Computed values

SbH3SO4F6 in P-1 by r2SCAN+rVV10 → antimony electric field gradient (V_zz) 1.33 ×10²¹ V/m², asymmetry parameter of the electric field gradient at Sb 0.86, magnitude of e²qQ/h at the Sb site 17.4 MHz, maximum antimony nuclear quadrupole resonance (NQR) frequency 4.72 MHz, sulfur electric field gradient (V_zz) -5.23 ×10²¹ V/m², asymmetry parameter of the electric field gradient at S 0.39
Sr2Pt3 in Cmce by r2SCAN → strontium electric field gradient (V_zz) -4.61 ×10²¹ V/m², asymmetry parameter of the electric field gradient at Sr 0.36, magnitude of e²qQ/h at the Sr site 34.0 MHz, maximum strontium nuclear quadrupole resonance (NQR) frequency 5.61 MHz
BiMnGeO5 in C2/c by r2SCAN+U → bismuth electric field gradient (V_zz) -44.7 ×10²¹ V/m², asymmetry parameter of the electric field gradient at Bi 0.53, magnitude of e²qQ/h at the Bi site 457 MHz, maximum bismuth nuclear quadrupole resonance (NQR) frequency 74.3 MHz, manganese electric field gradient (V_zz) -1.48 ×10²¹ V/m², asymmetry parameter of the electric field gradient at Mn 0.63
Sc5ZrAl4 in P4/mmm by r2SCAN → zirconium electric field gradient (V_zz) 3.13 ×10²¹ V/m², asymmetry parameter of the electric field gradient at Zr 0.00, magnitude of e²qQ/h at the Zr site 13.3 MHz, maximum zirconium nuclear quadrupole resonance (NQR) frequency 3.99 MHz